When cadmium replacing silver (next to 4 Ag and 8 Al) in Al5Ag3 (P-4m2) (1 in 12) is calculated with r²SCAN, the cell parameter a is 4.050 Å, the c lattice constant is 8.142 Å, the mean dopant-site bond length (CN = 12) is 2.912 Å and the volumetric strain based on volume per atom is 1.040 %.
When antimony replacing tin in TlHSnF6 (P1) (1 in 4) is calculated with TM, the total spin magnetic moment of the cell is 1 μB and the maximum local spin moment is 0.307 μB.
We ran GGA-PBEsol on the (100) InPtMg surface (I4mm) (15.6 Å film) and found that its work function is 3.97 eV.
We ran GGA-PBEsol on a neutral La-on-Al antisite in La2Cu3Al (P63/mmc) (36-atom cell, from the pure elements) and found that its formation energy E_f is 2.48 eV.
Experiment gives SnO2 (rutile, P42/mnm) an electron affinity of 4.5 eV (approximate, from conduction band minimum versus vacuum). When a (101)-oriented surface of cassiterite (SnO2) (5.3 Å film) is calculated with SCAN, the EA is 6.29 eV.
When sodium replacing zirconium (next to 8 In and 4 Zr) in In3AuZr4 (P4/mmm) (1 in 16) is calculated with PET-MAD-S 1.6 (machine-learned potential), the ΔE_sub is 0.86 eV.
We ran GGA-PBEsol on germanium replacing antimony in ordered InAs0.75Sb0.25 (P1) (1 in 4) and found that its theoretical gap between the highest occupied and lowest unoccupied levels is 0.000 eV.
We ran r2SCAN+SOC on the (0001) AlCuW surface (P3_112) (6.4 Å film) (remark: doubtful: it includes the strain energy of another functional's geometry) and found that its E_surf is 1.81 J/m².
When Ta substituting for Ti in γ-TiCu (P4/nmm) (1 in 16) is calculated with LDA, the DOS near E_F (about ±0.4 eV) is 0.600 states/eV per atom.
Experimentally, YH3O3 (P63/m) has a formation enthalpy of -337.6 kcal/mol (298 K). We ran HSE on hexagonal YH3O3 (P6_3/m) and found that its ΔE_f is -2.06 eV atom⁻¹.
We ran MACE-MPA-0 (machine-learned potential) on barium replacing lanthanum in In8AuLa2 (P4/mmm) (1 in 8) and found that its ΔE_sub is 0.81 eV.
We ran HSE on the (100) SnPd3 surface (I4/mmm) (8.1 Å film) and found that its DOS near E_F (about ±0.2 eV) is 0.332 states/eV per atom.
When germanium replacing gallium in GaTa2C MAX phase (P6_3/mmc) (1 in 8) is calculated with optB88-vdW, the DOS near E_F (about ±0.4 eV) is 0.382 states/eV per atom.
We ran HSE on a neutral vacancy on the tin sublattice in SnGaBa2As (P-1) (30-atom cell, from the pure elements) (remark: doubtful: it includes the strain energy of another functional's geometry) and found that its formation energy E_f is 1.94 eV.
When GaIn2ScN4 (Cm) is calculated with r²SCAN, the cell parameter a is 10.55 Å, the b lattice parameter is 3.205 Å, the c lattice constant is 5.542 Å, the density ρ is 7.198 g/cm3, the average distance from each atom to its closest neighbor is 2.203 Å and the conventional unit-cell parameter β is 99.83 degrees.
We ran HSE on the (101) surface of RbSrCl2Br (P4/mbm) (9.4 Å film) and found that its valence band maximum below the vacuum level is 7.47 eV.
We ran GGA-PBEsol on ordered RhAl2.25In0.75 (P1) and found that its average distance d_avg from Al to the 12 nearest atoms is 2.926 Å.
When the (100) Sn4Rh surface (P4/nbm) (12.6 Å film) is calculated with MS0, the theoretical E_g is 0.00 eV.
When the (100) surface of InAl8 (I4/mmm) (4.4 Å film) is calculated with GGA-PBEsol, the average distance from each atom to its closest neighbor is 2.779 Å, the film thickness (nucleus to nucleus) is 2.874 Å and the shortest interatomic distance is 2.748 Å.
We ran HSE on a neutral vacancy on the arsenic sublattice in Mn2Ba2As2O (C2/m) (28-atom cell) (remark: doubtful) and found that its total spin magnetic moment of the cell is 0.250 μB and its maximum local spin moment is 4.376 μB.
When a neutral vacancy on the niobium sublattice (14-fold site) in PdNb3Ti4 (Pmmm) (32-atom cell, from the pure elements) is calculated with vdW-DF2 (remark: doubtful: it includes the strain energy of another functional's geometry), the formation energy E_f is 1.46 eV.
When the neutral lithium interstitial in Zn2CdS2Te (P3m1) (24-atom cell) is calculated with MN15-L, the theoretical widest band gap in the vicinity of the Fermi level is 0.834 eV and the theoretical gap between the highest occupied and lowest unoccupied levels is 0.000 eV.
We ran SG4 on a neutral Zn interstitial in Ca2Pt4ZnSn3 (P-4m2) (30-atom cell, from the pure elements) (remark: doubtful: it includes the strain energy of another functional's geometry) and found that its formation energy E_f is 0.90 eV.
We ran HSE on niobium replacing copper in C16 CuAl2 (6.25% Nb) and found that its DOS near E_F (about ±0.4 eV) is 0.310 states/eV per atom.